Simulation summary

VTaB4 [P6/mmm, hexagonal] | optPBE-vdW | electronic density of states near the Fermi level (within about 0.2 eV) 0.405 states/eV per atom
Fe3As(111) [Pm-3m, cubic], t_film = 4.1 Å | PBEsol | electronic density of states near the Fermi level (within about 0.2 eV) 0.813 states/eV per atom | highest spin moment of any atom 2.175 μ_B | MAE per unit area of the film (positive for easy axis) 0.855 mJ/m² | orbital moment m_orb of the most strongly magnetic element 0.048 μ_B
NbSiSb [P4/nmm, tetragonal] | vdW-DF-C09 | electronic density of states near the Fermi level (within about 0.2 eV) 0.183 states/eV per atom
Ni2CeP2 [I4/mmm, tetragonal] | PBEsol+SOC | electronic density of states near the Fermi level (within about 0.2 eV) 1.204 states/eV per atom
Rh2Sc3(0001) [P-3m1, trigonal], t_film = 5.5 Å | r2SCAN | electronic density of states near the Fermi level (within about 0.2 eV) 0.673 states/eV per atom
FeYGe2 [R-3m, rhombohedral] | LDA (remark: not the ground state) | electronic density of states near the Fermi level (within about 0.2 eV) 0.808 states/eV per atom | Fermi-surface average of v_F 3.102 10⁵ m/s | highest spin moment of any atom 0.000 μ_B
AgPd8Fe2, (100) surface slab, thickness: approx. 13 Å, indexing: ordered cell, substitution: Ru for outermost Fe | r2SCAN | electronic density of states near the Fermi level (within about 0.2 eV) 0.697 states/eV per atom | degree of spin polarisation around E_F -38.57 % | highest spin moment of any atom 3.549 μ_B
AlCo2Ge2 [P-3m1, trigonal] | HSE06 | electronic density of states near the Fermi level (within about 0.2 eV) 0.254 states/eV per atom
Al4TaTi(010) [Cmcm, orthorhombic], t_film = 12.2 Å | SCAN+rVV10 (remark: doubtful) | electronic density of states near the Fermi level (within about 0.2 eV) 0.394 states/eV per atom
Hf2CSb(11-20) [R-3m, rhombohedral], t_film = 8.5 Å | r2SCAN | electronic density of states near the Fermi level (within about 0.2 eV) 0.428 states/eV per atom
CdSn4Te5 [I4/m], (100) surface, 4.9 Å film | PBEsol | electronic density of states near the Fermi level (within about 0.2 eV) 0.334 states/eV per atom
LuZnSn2 [P4/nmm], (100) surface, 8.5 Å film | vdW-DF2 | electronic density of states near the Fermi level (within about 0.2 eV) 0.545 states/eV per atom